First-principles data

r2SCAN meta-GGA predicts that a Zn atom (bonded to 2 O; to 3 O without the defect; 1.61 Å from the defect) at an O vacancy (charge 0; the missing O was bonded to 2 In and 1 Zn; nearest metals Zn at 1.6 Å, In at 1.9 Å, In at 2.5 Å, Ga at 3.0 Å and Ga at 3.5 Å) in low-density amorphous structure of InGaZnO$_{4}$ at 4.75 grams per cubic centimetre (remark: such values missed their lab check; a learned potential made the glass) has a ⁶⁷Zn NQCC (C_Q) of 45.1 MHz and a quadrupolar asymmetry parameter η$_{Q}$ of 0.43.
CCSD(T)//ωB97X-D3(BJ) gives gaseous SiEt2Cl (name: chlorodiethylsilicon) an EA_ad of 1.65 eV.
rev-vdW-DF2 gives the reaction SiH$_{2}$F$_{2}$(a) → SiHF$_{2}$(a) + H(a) on δ-Ni$_{2}$Si(100), Ni termination, b < a < c axis convention (remark: this method missed its lab check; it probably has a faster way to split) an activation energy (E$_{a}$) relative to the adsorbed reactant state of 0.12 eV and a transition-state energy referenced to the vapor-phase reactant of -1.65 eV.
r²SCAN molecular dynamics predicts that a recoiling Si atom in Si (Fd-3m) (bonded to 4 Si, 144-atom cell at 0 K, kicked along [-1 -0.48 0.9], 16° from pointing at a bonded neighbour, on a line that passes 0.7 Å from the Si atom 2.3 Å ahead, one trajectory after a recoil of 14.3 eV) (remark: from the last frame, without relaxing) has a number of silicon vacancies remaining of 1, a total number of atoms left in interstitial, off-lattice or antisite positions of 1, a number of replacement atoms (excluding antisites) of 0.00 and a final PKA displacement of 0.5 angstrom.
B2GP-PLYP-D3(BJ)//ωB97X-D3(BJ) predicts that gaseous RuH2Cl2 (name: dichlorodihydridoruthenium) (remark: not checked against measurements) has an IE_v of 9.97 eV, an IE_ad (rearranged cation structure) of 9.14 eV, an electron affinity (vertical) of 2.40 eV, an EA_ad of 2.65 eV and a first VDE of the corresponding monoanion of 2.92 eV.
r2SCAN meta-GGA predicts that a single Cl-for-O substitution in an amorphous oxide with cation composition In:Ga:Zn = 2:1:1 (at an O site originally bonded to Ga at 1.84 Å, Zn at 1.86 Å, In at 2.14 Å, Fermi level at the conduction band minimum, against ½Cl2 and ½O2) (remark: a learned potential made the glass; not checked against measurements; one site in one model) has a formation energy of the defect in the -1 charge state of 2.88 eV.
r²SCAN-D4//ωB97X-D3(BJ) gives gaseous RuF6 (name: ruthenium hexafluoride) (remark: the singlet is spin-contaminated, so the true gap is probably about twice this) a ΔE$_{elec}$(singlet − triplet) of 0.30 eV.
optB88-vdW//rev-vdW-DF2 gives the reaction Ti(CH3)CpCl2* → TiCpCl2* + CH3* on Al-terminated Al3Ti(110) (remark: the same calculation in rev-vdW-DF2 missed its lab check; the barrier may be far too high, as the path may not begin at the reactant's lowest pose; only an estimate, as no saddle converged) an activation energy (E$_{a}$) relative to the adsorbed reactant state of 0.39 eV.
r2SCAN meta-GGA gives N on O's site in amorphous In-Ga-Zn oxide (In:Ga:Zn = 1:2:1) (charge 0, with N bonded to Zn at 2.00 Å, Ga at 2.13 Å, In at 2.22 Å, In at 2.27 Å) (remark: a learned potential made the glass) a Bader effective charge of that N of -1.19 e.
rev-vdW-DF2 gives atomic H on F-precovered Ru(0001) (11.8 F/nm²) (1.02 nm² cell) a smallest bond length between H of the adsorbate and Ru of the surface of 1.86 angstrom.
r2SCAN meta-GGA gives migration of the oxygen interstitial in platinum dialuminide (Fm-3m) (at the highest saddle for diffusion in three dimensions, O next to 3 Al and 1 Pt) a Bader charge on O of -1.57 e and an oxygen atomic volume V from Bader partitioning of 12.8 Å3.
DFT (PBEsol) gives t-HfO$_{2}$:Ni (P42/nmc) with 3.12% Ni on the cation sublattice and 1.56% charge-compensating V_O on the O sublattice (stress-free, one quasi-random Hf31NiO63 cell) (remark: the same calculation in r2SCAN+rVV10 missed its lab check; the tetragonal cell is distorted, and is tetragonal only on average) an energy difference from the polar Pca2_1 phase, E − E(Pca2_1) of 55.1 meV per formula unit.
DD-RSH-CAM gives Au$_{i}$ in wurtzite aluminum nitride (P6$_{3}$mc) an Au–N nearest-neighbour bond length for charge +3 of 2.16 angstrom, an Au–N nearest-neighbour bond length for charge +2 of 1.98 angstrom, an Au–N nearest-neighbour bond length for charge +1 of 1.96 angstrom and an Au–N nearest-neighbour bond length for charge -1 of 2.11 angstrom.
DD-r²SCAN gives the O$_{i}$–O$_{i}$ center in C-type yttrium oxide (in its lowest form at each charge) (remark: not checked against measurements) a relaxation volume in charge state 0 of 14.2 Å3, a biaxial strain coefficient of the defect formation energy ((001) plane, tensile positive), lowest value over all orientations, charge state 0 of -170 meV/%, a maximum dE_f/dε over defect orientations for biaxial tensile strain in the (001) plane, charge state 0 of -123 meV/%, a strain sensitivity of the defect formation energy under [110] uniaxial tensile stress, signed minimum over orientations (q = 0) of -135 meV/% and a dE_f/dε for uniaxial stress ∥ [110] (ε > 0 in tension, q = 0, max. over orientations) of 0 meV/%.
HSE06-D3(BJ)//r²SCAN+rVV10 gives the reaction C2H3O2* + H2 → AcOH + H* at a full inhibitor layer of acetic acid (bound by AcOH + OH* → C2H3O2* + H2O; 5.7 per nm²) on native oxide of Co metal (wurtzite CoO(0001) model, 5.7 bridging OH groups per nm²) (1.40 nm² cell) (remark: r2SCAN+rVV10 missed its lab check on layers' densities and losses) an E(adsorbed products) − E(separated reactants) of 0.57 eV, a ΔE$_{r}$ for non-interacting reactants going to non-interacting products of 2.03 eV and a desorption energy of the gaseous by-product of 1.46 eV.
r2SCAN meta-GGA predicts that an O atom (bonded to 1 In and 2 Ga; 3.10 Å from the defect) at an O vacancy (charge 0; the missing O was bonded to 3 Ga; nearest metals Ga at 1.6 Å, Ga at 1.7 Å, Ga at 2.4 Å, Ga at 2.8 Å and Ga at 3.2 Å) in amorphous In-Ga-Zn oxide (In:Ga:Zn = 1:4:1) (remark: not checked against measurements; a learned potential made the glass; with the core hole its sign may differ) has an initial-state chemical shift of the O 1s binding energy from its mean in the defect-free film of 0.14 eV and an initial-state contribution to the O 1s binding energy shift, referenced to the same atom with no defect present of -0.16 eV.
rev-vdW-DF2 gives tetragonal zinc fluoride a top of the phonon spectrum, neglecting LO/TO splitting of 496 1/cm, a zero-point vibrational energy of 0.045 eV/atom and a vibrational contribution to the molar entropy at 298 K, per mole of formula units of 78.8 J/(mol K).
detailed balance with unit sticking on optB88-vdW//rev-vdW-DF2 gives HN(CH3)2 adsorbed on Hf/N-terminated HfN(100) (remark: the same calculation in rev-vdW-DF2 missed its lab check on binding energies; the program warned about an electronic state) a log10 of the thermal desorption rate constant k$_{des}$ in s⁻¹ at 200 °C of 3.8, a log10 of the thermal desorption rate constant k$_{des}$ in s⁻¹ at 300 °C of 6.0 and a log10 of the thermal desorption rate constant k$_{des}$ in s⁻¹ at 400 °C of 7.6.
detailed balance with unit sticking on r²SCAN+rVV10//rev-vdW-DF2 gives AlH3(N(CH3)3) adsorbed on Al-terminated γ-TiAl(110) (remark: the same calculation in rev-vdW-DF2 missed its lab check on binding energies; the slab's lower magnetic state isn't used) a log10 of the thermal desorption rate constant k$_{des}$ in s⁻¹ at 200 °C of -4.6, a log10 of the thermal desorption rate constant k$_{des}$ in s⁻¹ at 300 °C of -0.8 and a log10 of the thermal desorption rate constant k$_{des}$ in s⁻¹ at 400 °C of 1.9.
PBEsol on r²SCAN geometries predicts that aluminum impurity atoms dissolved in molybdenum mononitride (Pnma) (rich limits set by the pure elements or spontaneous vacancies, ignoring other compounds) (remark: the same calculation in r2SCAN missed its lab check; the perfect host can distort, which makes this less sure; this route is in doubt) has an activation energy for Mo-vacancy-mediated diffusion at equilibrium under Mo-rich conditions, referenced to the most stable site of 3.77 eV and an activation energy for Mo-vacancy-mediated diffusion at equilibrium under N-rich conditions, referenced to the most stable site of 2.70 eV.
r²SCAN+rVV10 gives an adatom of S on free-standing monolayer TiS3 a q at E$_{F}$ = E$_{VBM}$ + E$_{g}$/2 of 0.00 e.
PBE0-D3(BJ) on r²SCAN+rVV10 geometries gives one N2 molecule in a-ZrO$_{2}$ (at one cell's lowest site, centred 2.01 Å from the nearest atom of the undisturbed glass, closest contact N to Zr 2.41 Å) (remark: not checked against measurements; a learned potential made the glass; for the intact gas, which may also react with the glass) an insertion energy (from the gas phase, negative when bound) of 0.96 eV.
PBE0-D3(BJ)/SMD//B3LYP-D4 predicts that the wet-etch reaction in which aqueous F⁻ breaks the Ge-H bond of a Ge(SiH$_{3}$)(OH)$_{2}$-H cluster modeling SiGe (3 further explicit waters, etchant at 1 mol/L, associative path) (remark: this method missed its lab check; in ωB97M-V/SMD it lies below a neighboring minimum, so is no barrier from that side) has a ΔG(TS3, H transfer) vs. separated reactants at 25 °C of 123.6 kJ/mol.
DFT (PBEsol) gives Hf$_{2}$Al$_{3}$ (Fdd2) (r2SCAN structure, axes c < a < b) a Sharvin conductance per unit area through the (111) plane of 0.448 ×10¹⁵ S/m².
HSE06 hybrid DFT gives H interstitial near the amorphous SiO$_{2}$/amorphous InGaZnO$_{4}$ interface (5.7 Å into the amorphous SiO2 from interface 1, bonded to 1 O at charge +1, bonded to 1 Si at charge -1, Fermi level at the VBM of amorphous InGaZnO4, against H2 molecules) (remark: one site in one model; not checked against measurements) a formation energy, charge state 0 of 2.28 eV.
r²SCAN + Boltzmann transport with a constant mean free path predicts that ScPtGe (Pnma) (r2SCAN structure, axes b < a < c) (remark: this method missed its lab check; so anisotropic that a polycrystal's value can lie far from the mean) has a normal Hall coefficient at 295 K (low field along a, negative for n-type conduction) of 3.35 ×10⁻¹⁰ m³/C, a normal Hall coefficient at 295 K (low field along b, negative for n-type conduction) of 2.22 ×10⁻¹⁰ m³/C, a R$_{H}$ (ordinary, B → 0, B ∥ c, T = 295 K, negative if electron-like) of 2.00 ×10⁻¹⁰ m³/C and an ordinary Hall coefficient R$_{0}$ in the weak-field limit at 295 K, averaged over directions (negative for electron-like carriers) of 2.52 ×10⁻¹⁰ m³/C.
r²SCAN with HSE06 band edges gives B$_{O}$ in rhombohedral barium titanate (remark: not converged with the cell's size; a charge may not be stable; an unsure finite-size correction; the host's gap is unsure) a (5+/2-) level relative to the valence band maximum of 3.49 eV and a (5+/2-) level's depth below the conduction band minimum of 0.47 eV.
HSE06 on r²SCAN geometries predicts that an O atom (neighbours Zn at 1.87 Å (which has 4 O), Zn at 1.97 Å (4 O), In at 2.03 Å (5 O); 3.18 Å from the defect) at an O vacancy (charge +2; the missing O was bonded to 2 In and 2 Zn; nearest metals In at 2.0 Å, In at 2.2 Å, Zn at 2.7 Å, Zn at 3.2 Å and Zn at 3.7 Å) in amorphous mixed oxide of indium, gallium and zinc in the atomic proportions 1:3:2 (remark: such values missed their lab check; a learned potential made the glass) has a ¹⁷O C_Q of -3.77 MHz and a quadrupolar asymmetry parameter η$_{Q}$ of 0.83.
r²SCAN ΔSCF on HSE06 geometries gives an Al atom (bonded to 3 O at 1.77 to 1.89 Å and 1 N at 1.83 Å; 0.4 Å into the amorphous Al2O3 from the interface) in a stack of Al$_{2}$O$_{3}$ on Si$_{3}$N$_{4}$ (both amorphous) (remark: atoms' shifts narrowly missed their lab check; one small model of the interface; the frozen core made Al's shifts 12% off in test molecules) an Al 2p core-level shift with respect to the mean binding energy in the a-Al$_{2}$O$_{3}$ interior of -0.57 eV.
r2SCAN meta-GGA predicts that Co on Mo's site in Mo2C (Pbcn) (rich limits set by the pure elements or spontaneous vacancies, ignoring other compounds) (remark: not checked against measurements) has an E$_{sol}$(Co), Mo-rich, μ_Co = E$_{bulk}$(Co) of 1.25 eV and an E$_{sol}$(Co), C-rich, μ_Co = E$_{bulk}$(Co) of 0.99 eV.
rev-vdW-DF2 predicts that an ordered monolayer of the phosphonic acid C12H27O3P (R-PO(OH)2 → RPO3H* + ½ H2, R = dodecyl) on clean Ta(110) (remark: not checked against measurements; a small difference, which magnifies errors) has a reaction energy ΔE$_{r}$ per molecule inserted into the monolayer (from 3.72 to 4.35 molecules/nm², negative if downhill) of -5.1 eV and a reaction energy ΔE$_{r}$ per molecule inserted into the monolayer (from 4.35 to 5.21 molecules/nm², negative if downhill) of -3.0 eV.
DD-r²SCAN gives Mn$_{Ga}$ in wurtzite gallium nitride (P6$_{3}$mc) (net spin 3 μB at charge +1 and 4 μB at charge 0) (remark: such values missed their lab check) an E$_{em}$ for electron capture at q = +1 (vertical, if radiative) of 1.95 eV, a Franck-Condon photoionization energy for electron release from charge 0 of 3.23 eV, a vertical PL energy, valence band hole captured by the defect at q = 0 of 0.46 eV and a vertical absorption energy for exciting a valence band electron to the defect at charge +1 of 1.74 eV.